DFT results

* Ni₈B₃C (space group P422): SCAN (remark: doubtful: it includes the strain energy of another functional's geometry) mixing energy relative to Ni₂B and Ni₂C in the I4/mcm structure -0.755 meV per atom
* Ni₄BC (space group I422): SCAN (remark: doubtful: it includes the strain energy of another functional's geometry) mixing energy relative to Ni₂B and Ni₂C in the I4/mcm structure 1.443 meV per atom